Compound, Space group, Case, Method, Lowest q = 0 optical phonon frequency ν_opt (minus sign if imaginary) [cm^-1]
ordered Mg0.5Zn0.5O, P3m1, "ε_biax = +2% in the (0001) plane, all other strains zero", rigid-ion Morse (force field), 143.8
RbBiF4, R-3m, -, SevenNet-l3i5 (machine-learned potential), -69.57
InAl5Sb6, P3m1, -, DFT-PBEsol, 26.16
α-Ti, P63/mmc, "+1.5% uniaxial strain along [1-100], other dimensions held", DFT-r2SCAN, 149.0
Al3PAsSb, Imm2, -, DFT-PBEsol, 68.60
zincblende iron mononitride, F-43m, +0.5% (001) biaxial strain, PET-OMat-S (machine-learned potential), 607.2
ordered CsCd0.5Hg0.5Cl3, Fm-3m, -, DFT-PBE, -87.44
yttrium niobate, Cmmm, -, DFT (LDA), -135.9